Calculated properties

Compound  System  Theory  Remark  Isotropic ²⁹Si hyperfine coupling a [MHz]  Axial ²⁹Si hyperfine coupling b (A∥ = a + 2b) [MHz]
4H-SiC  complex formed by substitutional Mg on the Si site and a C interstitial, 4H polytype, charge -1, spin 1/2, on the quasi-cubic site of Si, about Cs symmetry, nucleus: Si with 5 C at 1.85 to 1.95 Å, 1.95 Å from the atom with the most spin  HSE  the isotropic part lacks core polarization  35.6  -2.24